With AM05, we obtain for Sn$_4$SiGe$_3$ [Cm] (remark: doubtful: it includes the strain energy of another functional's geometry) a heat of formation of 0.07 eV per atom. Calculations on CaPdAl [P4/nmm] with r2SCAN+SOC yield a heat of formation of -0.73 eV per atom. With r2SCAN+rVV10, we obtain for Co$_4$P$_4$Se$_3$S [R3] a heat of formation of -0.52 eV per atom. With LAK, we obtain for Ti$_6$CO$_2$ [P$\bar{3}$1m] (remark: doubtful: it includes the strain energy of another functional's geometry) a heat of formation of -1.48 eV per atom. With GGA-PBEsol, we obtain for VRbCl$_3$ [P6$_3$/mmc] (remark: not the ground state) a heat of formation of -1.56 eV per atom. With PET-OMat-S (machine-learned potential), we obtain for CdMgAs$_4$ [P222$_1$] (superlattice with a 2 + 2 repeat) a heat of formation of -0.18 eV per atom. Calculations on TiScNO$_2$ [I2$_1$2$_1$2$_1$] with GGA-PBEsol yield a heat of formation of -2.67 eV per atom. With r²SCAN, we obtain for BeInAlTe4 [I-4] a heat of formation of -0.50 eV per atom. Calculations on LuScTe [P4/nmm] with r²SCAN yield a heat of formation of -0.88 eV per atom. With HSE, we obtain for NbHf$_2$N$_3$ [Immm] a heat of formation of -1.55 eV per atom. Calculations on SnMgAsP [I2$_1$2$_1$2$_1$] with PET-OMat-S (machine-learned potential) yield a heat of formation of -0.31 eV per atom. With revTPSS, we obtain for Cd2HgSTe2 [Imm2] (remark: doubtful: it includes the strain energy of another functional's geometry) a heat of formation of -0.28 eV per atom. With MACE-MPA-0 (machine-learned potential), we obtain for Ni$_3$FeZr$_8$ [P422] a heat of formation of -0.28 eV per atom. With r²SCAN, we obtain for NbHf$_2$As [P4/mmm] a heat of formation of -0.53 eV per atom. Calculations on Sn$_2$CdBeSb$_4$ [I$\bar{4}$2m] with GGA-PBEsol yield a heat of formation of 0.03 eV per atom. Calculations on Lu$_3$MgO [Pm$\bar{3}$m] with HSE yield a heat of formation of -1.14 eV per atom. Calculations on PtAg$_5$ [Cmmm] with GGA-PBEsol yield a heat of formation of 0.00 eV per atom. With MS2, we obtain for stannite SnHgCu$_2$Se$_4$ (remark: doubtful: it includes the strain energy of another functional's geometry) a heat of formation of -0.23 eV per atom. With rSCAN, we obtain for CdKCl$_2$Br [P4/mmm] a heat of formation of -1.60 eV per atom. With SCAN, we obtain for V2Pd5Pt [I4/mmm] (remark: doubtful: it includes the strain energy of another functional's geometry) a heat of formation of -0.36 eV per atom. With GGA-PBEsol, we obtain for Mg2Si2Bi3Sb [C2] a heat of formation of 0.12 eV per atom. With LDA+SOC, we obtain for MoSi2-type ZnTi$_2$ a heat of formation of -0.17 eV per atom. Calculations on Hg$_3$GeO$_4$ [P1] with optPBE-vdW yield a heat of formation of -0.83 eV per atom. Calculations on SnNiAg$_2$S$_4$ [Fmm2] with DFT-LDA (remark: doubtful: it includes the strain energy of another functional's geometry) yield a heat of formation of -0.30 eV per atom.